Computed values

AlCuNb₂ (Pmmm, #47) (under +1% of biaxial strain in the (001) plane ({100} on the underlying tetragonal axes)) was studied in PBEsol, where its a-axis length equals 2.851 Å, its unit-cell edge length b equals 4.031 Å and its length of lattice vector c equals 5.425 Å.

S replacing Se (site 1 of 2) in Cd₃Se₂Te (P2₁, #4) (1 in 8) was studied in PBEsol, where its a-axis length equals 4.384 Å, its unit-cell edge length b equals 7.159 Å, its length of lattice vector c equals 11.60 Å, its average distance from the impurity site to the 4 nearest atoms equals 2.559 Å and its atomic volume change ΔΩ/Ω_0 equals -1.050 %.